Simulation summary

When MgZn2As2 (P42/nmc) (no spin) is calculated with HSEsol, the computed minimum direct energy gap is 0.92 eV and the mass per unit volume is 4.84 g cm⁻³.